At the r2SCAN level, Sn2Si3Ge11 (Pm) shows a formation energy of 0.07 eV/atom.
At the PBEsol level, PdPt2Ni3Ge2Si (Pm) shows a formation energy of -0.49 eV/atom.
At the SevenNet-0 (machine-learned potential) level, HfTi2N2O (I4mm) shows a formation energy of -1.99 eV/atom.
According to r2SCAN+D3(BJ), Sn2S3Se (P21/m, monoclinic) has a formation energy of -0.54 eV/atom.
At the PET-OMAD-S (machine-learned potential) level, a freestanding sheet of Pd2TeSeS2 shows a formation energy of -0.22 eV/atom.
At the LAK level, Tl9ScY2 (P-3m1, trigonal) (remark: doubtful: it includes the strain energy of another functional's geometry) shows a formation energy of 0.07 eV/atom.
At the PBEsol level, SnTiSr2O6 (P4/mmm, tetragonal) (remark: doubtful: it includes the strain energy of another functional's geometry) shows a formation energy of -2.75 eV/atom.
At the MACE-MPA-0 (machine-learned potential) level, a freestanding sheet of SnTiTeSSe2 shows a formation energy of -0.65 eV/atom.